Computed values

formula; space group; case; functional; surface energy [J/m^2]
GeOs5Ti4; R-3m; (0001) surface plane; DFT-r2SCAN; 2.74